Calculated properties

LAK on r2SCAN geometries run on amorphous indium gallium zinc oxide with an atomic ratio of In:Ga:Zn = 2:3:1, In atom (bonded to 5 O; 2.20 Å from the defect) at an O vacancy (charge +2; the missing O was bonded to 3 In; nearest metals In at 2.2 Å, In at 2.4 Å, In at 2.7 Å, Ga at 2.8 Å and Zn at 3.3 Å) (remark: such values missed their lab check, which had only other elements; a learned potential made the glass) finished: ¹¹⁵In quadrupolar coupling constant C_Q = 210 MHz
RPBE//r2SCAN+rVV10 run on bare RuO2(110) surface, etch step CF4(g) → CF3 (on 1 Ru) + F (on 1 Ru), where the CF3 is held only through its F, with no bond from its C to the surface (CF4 breaking its C-F bond), 1.18 nm² cell (remark: not checked against measurements; its electronic state is in doubt; r2SCAN+rVV10's magnetism here may be an artefact) finished: reactant adsorption energy before reaction (negative means binding) = 0.30 eV
G0W0@ωB97X-D3(BJ)//ωB97X-D3(BJ) run on gaseous SiH2(OtBu), name: (tert-butoxo)dihydridosilicon (remark: not checked against measurements) finished: EB of occupied level 19 (numbered from the HOMO, degenerate levels grouped) = 31.0 eV
optB86b-vdW on r2SCAN geometries run on Pd2Si in P-62m, Nb migration by the vacancy mechanism, on Pd's site, paired with a vacancy of Pd (remark: not checked against measurements) finished: impurity–vacancy binding energy (positive if attractive) = 0.19 eV
HSE06 hybrid DFT run on monoclinic IGZO (InGaZnO4) in P2/m, tungsten–oxygen complex (W(In)–O(i)), with its cations ordered, on the In site with 6 O neighbours at a mean 2.19 Å, net spin 0 μB at charge +1 and 1 μB at charge 0, in a metastable form at charge +1 (remark: such barriers missed their lab check, and real ones can be far lower) finished: height of the crossing point above the initial-state minimum in the configuration coordinate diagram, electron capture at q = +1 = 0.13 eV, Marcus barrier for conduction-band electron capture by the +1 charge state = 0.13 eV, hole capture barrier Eb (classical, CCD, initial charge state q = 0) = 0.92 eV, Marcus barrier for valence-band hole capture by the 0 charge state = 0.78 eV
r2SCAN meta-GGA run on Zn atom occupying an Cu site in amorphous Cu50Zr50, mean over sites (remark: not checked against measurements; a learned potential made the glass; only 1 site gave a value; sites were chosen for an easy hop of the host's atom) finished: binding energy to a neighboring Cu vacancy (positive = attractive) = -0.02 eV
RPBE on rescaled r2SCAN geometries run on trigonal Ni2Al3 in P-3m1, interstitial argon (Ar(i)) diffusion (remark: not checked against measurements; reaching this path from the most stable site may cost more) finished: migration barrier for 3D diffusion without ZPE correction = 2.78 eV, Em for 3D diffusion (incl. r2SCAN ZPE) = 2.77 eV
harmonic transition-state theory on r2SCAN+rVV10//rev-vdW-DF2 run on reaction RuCp(CO)2* → Ru(CO)2* + (Cp)* on Ru(10-15) (remark: the same calculation in rev-vdW-DF2 missed its lab check on barriers; an adsorbate's ring lies on the surface, and has nearly left its metal) finished: log10 of the forward rate coefficient in s⁻¹ at 200 °C = 8.2, log10 of the forward rate coefficient in s⁻¹ at 300 °C = 8.9, log10 of the forward rate coefficient in s⁻¹ at 400 °C = 9.5
DFT (PBEsol) run on OH-terminated α-cristobalite SiO2(101) with 4.9 single Si-OH groups per nm², band of the rock of NH2 bonded to Hf (mixed with the Hf-N stretch of NH2 bonded to Hf; 2 modes per cell) at the reacting site after the step O-HfBr3* + NH3 → O-HfBr2(NH2)* + HBr (earlier: HfBr4 binds at O-H and loses Br as HBr), 1.6 nm² cell (remark: not checked against measurements; another conformer than in r2SCAN+rVV10; the product may have lower forms; less sure, as it couples to atoms that were held; rough, from few k-points) finished: in-plane infrared intensity Ix + Iy per cell = 70 km/mol
HSE06 hybrid DFT run on magnesium oxide (MgO), boron–titanium complex (B(Mg)–Ti(Mg)), charge +1, spin 1, about C1 symmetry finished: total spin population on the B atoms = 0.01 electrons, total spin population on the Mg atoms = 0.08 electrons, total spin population on the O atoms = 0.25 electrons, total spin population on the Ti atoms = 1.66 electrons
LAK on r2SCAN geometries run on Se-doped AlP (F-43m, 3.8×10²⁰ cm⁻³, 1.56% of P sites substituted), periodic array of neutral dopants, at the undoped r2SCAN lattice, no spin-orbit coupling (remark: not checked against measurements) finished: E(lowest split CBM level, doped) − E_CBM(undoped) = -0.098 eV, spectral weight carried by the lowest level arising from the conduction-band-edge splitting = 32 %, change in energy on doping of the second-lowest level arising from the conduction band edge splitting = 0.005 eV, fraction of conduction-band-edge spectral weight in the second lowest of the split levels = 67 %
RPBE on r2SCAN geometries run on Mo2C in Pbcn, In on C's site (remark: not checked against measurements) finished: In impurity formation energy, referenced to bulk In and diamond = 7.82 eV